DFT results

- Al₃Sc₂YN₆ (P3̄m1, trigonal), S_N center (next to 6 Al), 1 out of 24: hybrid DFT (HSE06) computed width of the largest electronic gap close to E_F 0.874 eV, computed E_LUMO − E_HOMO 0.000 eV
- olivine MnPO₄, Ti_Mn center, 25% Ti substitution: PBE0 (remark: not the ground state; doubtful) computed width of the largest electronic gap close to E_F 1.395 eV
- monoclinic W₂LuKO₈, neutral V_O center (site 2 of 4), 24-site supercell: r2SCAN+D3(BJ)-ATM computed width of the largest electronic gap close to E_F 2.259 eV, computed E_LUMO − E_HOMO 0.681 eV
- Tl₂MgCl₄ (C2/m, monoclinic): TPSS computed width of the largest electronic gap close to E_F 3.539 eV, computed E_LUMO − E_HOMO 3.539 eV